{"formula": "WSi2", "sg": "I4/mmm", "case": "one Cl atom captured by the Si monovacancy", "xc": "r2SCAN", "remark": "not checked against measurements", "log₁₀(N_vac/N_host) for a trapped Cl fraction of 0.5 at T = 100 °C": -90.4, "log₁₀(N_vac/N_host) for a trapped Cl fraction of 0.5 at T = 400 °C": -50.3, "log₁₀(N_vac/N_host) for a trapped Cl fraction of 0.5 at T = 800 °C": -31.7}